4H-SiC (P63mc), Pt on Si's site, 4H polytype, charge -1, spin 3/2, on the hexagonal site of Si, about C3v symmetry, nucleus: Pt with 4 C at 2.07 to 2.09 Å, part of the defect and with the most spin by HSE06 (remark: transition-metal guests' couplings missed their lab check; much of the isotropic part may be the PAW potential's error; the orbital term is left out, and may be large) -> A_iso(¹⁹⁵Pt) -513 MHz
zinc-blende GaP, Pt_Ga center, charge +1, spin 1, about Cs symmetry, nucleus: Pt with 4 P at 2.31 to 2.34 Å, part of the defect and with the most spin by r2SCAN on HSE06 geometries (remark: transition-metal guests' couplings missed their lab check; the ground state is unsure; much of the isotropic part may be the PAW potential's error; the orbital term is left out, and may be large; in a test radical the isotropic part was over 25% off the all-electron value) -> A_iso(¹⁹⁵Pt) -404 MHz